Calculated properties

[r2SCAN on r2SCAN+rVV10 geometries] hydroxylated monoclinic ZrO2(-111), with 4.5 bridging OH per nm², N atom (bonded to 3 F, and to Zr of the surface) of intact adsorbed NF3, coverage 0.75 per nm² (remark: at best metastable, as a reacted form is lower): ground-state Bader charge of N = 0.86 e
[r2SCAN on r2SCAN+rVV10 geometries] unpassivated diamond (100) 2×1 with symmetric dimers, N atom (bonded to 2 C) of intact adsorbed pyridine, coverage 0.99 × 10¹⁴ cm⁻² (remark: less sure, as electrons probably drifted into a level that the hole pulls down): Bader charge of N with the core hole (hole charge included) = -1.13 e, ΔN_Bader of the adsorbate (core-hole state minus ground state, overestimates charge transfer) = 0.47
[r2SCAN] hexagonal boron nitride, hydrogen interstitial complexed with an oxygen substitutional on nitrogen (Hᵢ–O(N)), at the experimental lattice parameters, charge state 0: Q_N (Bader, single atom at r = 3.2 Å from the defect centre) = -2.21 e, Q_B (Bader, single atom at r = 3.5 Å from the defect centre) = 2.22 e, B Bader charge averaged over 2 atoms located 3.6 Å from the center of the defect = 2.22 e
[r2SCAN on r2SCAN+rVV10 geometries] adsorbate-free Cu(111), N atom (bonded to 2 C and As, and to Cu of the surface) of intact adsorbed As(NMe2)3, coverage 1.14 × 10¹⁴ cm⁻²: ground-state Bader charge of N = -1.18 e, Bader charge of N with the core hole (hole charge included) = -1.15 e, ΔN_Bader of the adsorbate (core-hole state minus ground state, overestimates charge transfer) = 0.60